First-principles data

r²SCAN+U predicts that triclinic Nd₂Cu(SO₄)₂(TeO₃)₂ (space group P1̄) has a non-4f contribution to the total magnetic moment of 0.00 μB per formula unit.

r²SCAN gives cubic ErTl (space group Pm3̄m) a non-4f contribution to the total magnetic moment of 0.00 μB per formula unit.

r²SCAN+U predicts that Sr2DyPuO6 (space group P21/c) has a non-4f contribution to the total magnetic moment of 0.00 μB per formula unit.

r²SCAN gives tetragonal KTbCu₂F₈ (space group I422) a non-4f contribution to the total magnetic moment of 0.00 μB per formula unit.

r²SCAN predicts that tetragonal PrCoSi (space group P4/nmm) has a non-4f contribution to the total magnetic moment of 0.00 μB per formula unit.

r²SCAN gives TbFe6Ge6 (space group Cmcm) a non-4f contribution to the total magnetic moment of 0.00 μB per formula unit.

r²SCAN+rVV10 gives rhombohedral Rb₃Ho₃PaS₈ (space group R3̄m) a non-4f contribution to the total magnetic moment of 0.00 μB per formula unit.

r²SCAN gives TbV4Fe8 (space group I4/mmm) a non-4f contribution to the total magnetic moment of 11.06 μB per formula unit, a magnetization excluding 4f moments of 0.73 T and a Fermi-level spin polarization in percent (4f moments excluded) of 48.

r²SCAN predicts that hexagonal TmCo₆Ge₆ (space group P6/mmm) has a non-4f contribution to the total magnetic moment of 0.00 μB per formula unit.

r²SCAN+U predicts that Er2Mn2O7 (space group Fd-3m) has a non-4f contribution to the total magnetic moment of 6 μB per formula unit and a magnetization excluding 4f moments of 0.59 T.

r²SCAN gives LiNd2RhO6 (space group P21/c) (remark: 4f levels left out) a non-4f contribution to the total magnetic moment of 2 μB per formula unit, a magnetization excluding 4f moments of 0.20 T and a Fermi-level spin polarization in percent (4f moments excluded) of -100.

r²SCAN+U+rVV10 gives trigonal KDyVCl₆ (space group P3̄1c) a non-4f contribution to the total magnetic moment of 3 μB per formula unit and a magnetization excluding 4f moments of 0.14 T.

r²SCAN gives tetragonal DyFe₂B₂ (space group I4/mmm) a non-4f contribution to the total magnetic moment of 2.98 μB per formula unit, a magnetization excluding 4f moments of 0.59 T and a Fermi-level spin polarization in percent (4f moments excluded) of 0.00.

r²SCAN+U predicts that triclinic Sm₂Cu(SO₄)₂(TeO₃)₂ (space group P1̄) has a non-4f contribution to the total magnetic moment of 0.00 μB per formula unit.

r²SCAN gives hexagonal TbCo₄B (space group P6/mmm) a non-4f contribution to the total magnetic moment of 4.44 μB per formula unit, a magnetization excluding 4f moments of 0.70 T and a Fermi-level spin polarization in percent (4f moments excluded) of -28.

r²SCAN gives NdCo5P3 (space group Pnma) a non-4f contribution to the total magnetic moment of 0.00 μB per formula unit.